Simulation summary

| Crystal | Space group | System | Method | Remark | Result |
|---|---|---|---|---|---|
| Rb₂RhCo₂S₄ | Fmmm | palladium-for-cobalt substitution, 1 in every 8 substituted | r²SCAN+rVV10 | - | net spin moment of the cell 11 μB; largest spin moment on one atom 1.222 μB |
| CaFAt | - | sodium-for-calcium substitution in a sheet, 1 in every 8 substituted | DFT-PBEsol | doubtful | net spin moment of the cell 0.487 μB; largest spin moment on one atom 0.102 μB |
| stibnite Sb2S3 | Pnma | Pd substituting for Sb (3-fold site), 1 in 16 | hybrid DFT (HSE06) | doubtful | net spin moment of the cell 0.500 μB; largest spin moment on one atom 0.053 μB |
| Mg₃Cd₃S₂Se₄ | P3m1 | antimony-for-cadmium substitution (next to 3 S and 1 Se), 1 in every 12 substituted | r²SCAN+rVV10 | - | net spin moment of the cell 1 μB; largest spin moment on one atom 0.359 μB |
| SrLa₂ZrO₆ | R3 | neutral strontium antisite on the lanthanum site (site 1 of 2), 70-atom simulation cell | RS-DDH | - | net spin moment of the cell 1 μB; largest spin moment on one atom 0.132 μB |
| TiMnO4 | P21/c | neutral Ti vacancy, 36-atom cell | DFT-PBEsol | doubtful: the moment doesn't fit the electron count, so bands are partly filled on this k-mesh | net spin moment of the cell 3.698 μB; largest spin moment on one atom 2.246 μB |
| Fe₂CoPt₉ | P4/mmm | neutral missing cobalt atom, 48-atom simulation cell | DFT (r2SCAN) | not the ground state; doubtful | net spin moment of the cell 46.23 μB |
| ScAl₅N₆ | P31m | neutral missing aluminum atom (site 1 of 2), 36-atom simulation cell | DFT-PBEsol | - | net spin moment of the cell 3 μB; largest spin moment on one atom 0.529 μB |
| PbZnS2 | P3m1 | neutral Pb vacancy (4-fold site), 32-atom cell | r²SCAN+D3(BJ) | doubtful | net spin moment of the cell 0.444 μB; largest spin moment on one atom 0.131 μB |
| ordered Sc₀.₅Al₀.₅N | R3m | carbon-for-nitrogen substitution (next to 4 Sc), 1 in every 16 substituted | r²SCAN+D3(BJ)-ATM | - | net spin moment of the cell 1 μB; largest spin moment on one atom 0.541 μB |
| TaVO₅ | Pnma | hafnium-for-vanadium substitution, 1 in every 4 substituted | DFT (r2SCAN) | - | net spin moment of the cell 1 μB; largest spin moment on one atom 0.231 μB |
| HfMn₄Al | F-43m | neutral missing hafnium atom, 24-atom simulation cell | DFT-PBEsol | doubtful | net spin moment of the cell 3.452 μB |
| BaLaNO | Pmc2₁ | neutral missing lanthanum atom, 32-atom simulation cell | hybrid DFT (HSE06) | - | net spin moment of the cell 3 μB; largest spin moment on one atom 0.679 μB |
| Fe₃Pt₂Ni₃ | Pmmm | neutral missing nickel atom (next to 4 Fe, 4 Ni and 4 Pt), 32-atom simulation cell | DFT-PBEsol | doubtful | net spin moment of the cell 44.01 μB |
| HfCrN | P4/nmm | iron-for-chromium substitution, 1 in every 8 substituted | hybrid DFT (HSE06) | doubtful | net spin moment of the cell 3.387 μB; largest spin moment on one atom 3.280 μB |
| Cd₃AsCl₂Br | Pm | neutral chlorine interstitial, 28-atom simulation cell | DFT (LDA) | doubtful | net spin moment of the cell 0.333 μB; largest spin moment on one atom 0.109 μB |
| MgFeRhPt | F-43m | silver-for-rhodium substitution, 1 in every 8 substituted | rMS-RPBEl | doubtful | net spin moment of the cell 32.92 μB |
| W₂Mo₂STe₇ | P1 | bismuth-for-tellurium substitution (site 6 of 7), 1 in every 14 substituted | r²SCAN+rVV10 | doubtful: the moment doesn't fit the electron count, so bands are partly filled on this k-mesh | net spin moment of the cell 0.559 μB; largest spin moment on one atom 0.118 μB |
| L12 Pt3In | Pm-3m | Fe substituting for In, 1 in 8 | DFT (LDA) | doubtful | net spin moment of the cell 0.001 μB |
| 1T-PtS2 | P-3m1 | V substituting for Pt, 25% V | r²SCAN+rVV10 | doubtful: the moment doesn't fit the electron count, so bands are partly filled on this k-mesh | net spin moment of the cell 1.279 μB; largest spin moment on one atom 1.502 μB |
| InGaZnO₄ | R3m | gold-for-indium substitution, 1 in every 4 substituted | DFT-PBEsol | - | net spin moment of the cell 2 μB; largest spin moment on one atom 0.852 μB |
| B-V₂O₅ | - | nitrogen-for-oxygen substitution (site 1 of 3), 3.33% N doping | DFT-PBEsol | doubtful: the cell isn't fully relaxed | net spin moment of the cell 1 μB; largest spin moment on one atom 0.535 μB |
| Ca₃MnNiO₆ | R-3c | neutral nickel antisite on the manganese site, 44-atom simulation cell | DFT-PBEsol | not the ground state | net spin moment of the cell 17 μB; largest spin moment on one atom 2.414 μB |
| ferroelectric LiNbO3 | R3c | Si substituting for Li, 1 in 8 | r²SCAN+rVV10 | - | net spin moment of the cell 3 μB; largest spin moment on one atom 0.268 μB |
| BaMnWO6 | P312 | neutral O vacancy, 27-atom cell | DFT (r2SCAN) | - | net spin moment of the cell 11 μB; largest spin moment on one atom 3.350 μB |
| beta-Y₂Si₂O₇ | - | bromine-for-oxygen substitution (site 1 of 3), 1 in every 21 substituted | DFT (LDA) | - | net spin moment of the cell 0.926 μB; largest spin moment on one atom 0.130 μB |
| ZnTiF6 | R-3 | Ga substituting for Zn, 1 in 4 | DFT (r2SCAN) | - | net spin moment of the cell 1 μB; largest spin moment on one atom 0.266 μB |
| L12 Fe₃Ge | - | palladium-for-germanium substitution, 1 in every 8 substituted | DFT-PBEsol | doubtful | net spin moment of the cell 53.18 μB |
| LaSc₃O₆ | R3 | neutral missing scandium atom (site 1 of 3), 40-atom simulation cell | DFT-PBEsol | - | net spin moment of the cell 3 μB; largest spin moment on one atom 0.434 μB |
| K₂SrSnBr₆ | R3 | neutral missing bromine atom (site 1 of 2), 30-atom simulation cell | PBEsol+D3(BJ) | - | net spin moment of the cell 1 μB; largest spin moment on one atom 0.710 μB |
| YCo₃O₆ | C2/m | cadmium-for-cobalt substitution (site 1 of 2), 1 in every 9 substituted | r²SCAN+rVV10 | - | net spin moment of the cell 7 μB; largest spin moment on one atom 2.762 μB |
| Al₇P₃As₃Sb | Imm2 | neutral missing arsenic atom (site 3 of 3), 28-atom simulation cell | hybrid DFT (HSE06) | doubtful | net spin moment of the cell 0.000 μB; largest spin moment on one atom 0.000 μB |